Computed values

- gas-phase dissociative electron attachment e⁻ + Si(SiMe3)F3 → Si(SiMe3)F2⁻ + F: PBE0-D3(BJ)//ωB97X-D3(BJ) (remark: not checked against measurements) thermochemical threshold energy at 0 K 5.16 eV
- gas-phase dissociative electron attachment e⁻ + PMe2(NHtBu) → PMe2⁻ + NHtBu: PBE0-D3(BJ)//ωB97X-D3(BJ) (remark: not checked against measurements) thermochemical threshold energy at 0 K 2.62 eV
- reaction SiH<sub>3</sub>(OAc)(g) + e⁻ → SiH<sub>2</sub>(OAc)⁺(g) + H⁻(g) + e⁻: PBE0-D3(BJ)//ωB97X-D3(BJ) (remark: not checked against measurements) thermochemical threshold energy at 0 K 9.24 eV
- gas-phase dissociative ionization e⁻ + CoCl2(PMe3) → CoCl2 + PMe3⁺ + 2 e⁻: PBE0-D3(BJ)//ωB97X-D3(BJ) (remark: not checked against measurements) thermochemical threshold energy at 0 K 9.02 eV
- gas-phase ion-pair formation e⁻ + RuMeF2 → RuMeF⁺ + F⁻ + e⁻: B2GP-PLYP-D3(BJ)//ωB97X-D3(BJ) (remark: not checked against measurements) thermochemical threshold energy at 0 K 9.82 eV
- gas-phase dissociative electron attachment e⁻ + Cu(NH2)(acac) → Cu(NH2)⁻ + acac, acac: acetylacetonato: r²SCAN-D4//ωB97X-D3(BJ) (remark: not checked against measurements) thermochemical threshold energy at 0 K 2.79 eV
- gas-phase dissociative ionization e⁻ + AlEtCl2 → AlEtCl + Cl⁺ + 2 e⁻: B2GP-PLYP-D3(BJ)//ωB97X-D3(BJ) (remark: not checked against measurements) thermochemical threshold energy at 0 K 17.93 eV
- gas-phase dissociative ionization e⁻ + GeMe2I2 → GeMeI2⁺ + CH3 + 2 e⁻: PBE0-D3(BJ)//ωB97X-D3(BJ) (remark: not checked against measurements) thermochemical threshold energy at 0 K 10.29 eV
- reaction SiH<sub>2</sub>(SH)(g) + e⁻ → SiH(SH)⁺(g) + H⁻(g) + e⁻: B2GP-PLYP-D3(BJ)//ωB97X-D3(BJ) (remark: not checked against measurements) thermochemical threshold energy at 0 K 10.46 eV
- reaction Se(SiH<sub>3</sub>)(g) + e⁻ → Se⁻(g) + SiH<sub>3</sub>(g): PBE0-D3(BJ)//ωB97X-D3(BJ) (remark: not checked against measurements) thermochemical threshold energy at 0 K 1.18 eV
- reaction CoF(CO)<sub>3</sub>(g) + e⁻ → Co(CO)<sub>3</sub>(g) + F⁻(g): ωB97M-V//ωB97X-D3(BJ) (remark: not checked against measurements; a ground state's spin is unsure) thermochemical threshold energy at 0 K 1.01 eV
- gas-phase dissociative electron attachment e⁻ + V(O)Me3 → V(O)Me2 + CH3⁻: ωB97M-V//ωB97X-D3(BJ) (remark: not checked against measurements) thermochemical threshold energy at 0 K 2.28 eV
- the gas-phase dissociative electron attachment e⁻ + GeMe2(CF3) → GeMe(CF3)⁻ + CH3: PBE0-D3(BJ)//ωB97X-D3(BJ) (remark: not checked against measurements) thermochemical threshold energy at 0 K 0.70 eV
- the gas-phase dissociative electron attachment e⁻ + ZrF4(PMe3) → ZrF3(PMe3)⁻ + F: PBE0-D3(BJ)//ωB97X-D3(BJ) (remark: not checked against measurements; a ground state's spin is unsure) thermochemical threshold energy at 0 K 6.32 eV
- gas-phase ion-pair formation e⁻ + Ti(vinyl)(OMe)3 → Ti(vinyl)(OMe)2⁺ (rearranged) + OCH3⁻ + e⁻: PBE0-D3(BJ)//ωB97X-D3(BJ) (remark: not checked against measurements) thermochemical threshold energy at 0 K 9.07 eV
- the gas-phase dissociative electron attachment e⁻ + SeMe(NHMe) → SeMe + NHMe⁻: ωB97M-V//ωB97X-D3(BJ) (remark: not checked against measurements) thermochemical threshold energy at 0 K 1.79 eV
- gas-phase ion-pair formation e⁻ + HfCl3(OMe) → HfCl3⁻ + OCH3⁺ (rearranged) + e⁻: CCSD(T)//ωB97X-D3(BJ) (remark: not checked against measurements) thermochemical threshold energy at 0 K 11.14 eV
- gas-phase dissociative electron attachment e⁻ + ZrCl(OEt) → Zr(OEt) + Cl⁻: ωB97M-V//ωB97X-D3(BJ) (remark: not checked against measurements; a ground state's spin is unsure) thermochemical threshold energy at 0 K 1.50 eV
- gas-phase dissociative electron attachment e⁻ + SiMe2(nBu) → SiMe(nBu) + CH3⁻: PBE0-D3(BJ)//ωB97X-D3(BJ) (remark: not checked against measurements) thermochemical threshold energy at 0 K 2.91 eV
- reaction BBr<sub>2</sub>(SH)(g) + e⁻ → BBr(SH)(g) + Br⁻(g): r²SCAN-D4//ωB97X-D3(BJ) (remark: not checked against measurements) thermochemical threshold energy at 0 K 0.78 eV
- ionizing collision of an electron with a free AsI<sub>2</sub> molecule producing AsI + I⁺ + 2e: CCSD(T)//ωB97X-D3(BJ) (remark: not checked against measurements) thermochemical threshold energy at 0 K 12.11 eV
- reaction Ga(SiH<sub>3</sub>)<sub>2</sub>(g) + e⁻ → Ga(SiH<sub>3</sub>)⁺(g) + SiH<sub>3</sub>⁻(g) + e⁻: B2GP-PLYP-D3(BJ)//ωB97X-D3(BJ) (remark: not checked against measurements) thermochemical threshold energy at 0 K 7.55 eV
- reaction SbClBr(g) + e⁻ → SbCl⁻(g) + Br(g): PBE0-D3(BJ)//ωB97X-D3(BJ) (remark: not checked against measurements) thermochemical threshold energy at 0 K 1.26 eV
- reaction RuO(OH)<sub>2</sub>(g) + e⁻ → Ru(OH)<sub>2</sub>⁺(g) + O⁻(g) + e⁻: B2GP-PLYP-D3(BJ)//ωB97X-D3(BJ) (remark: not checked against measurements; a ground state's spin is unsure) thermochemical threshold energy at 0 K 12.16 eV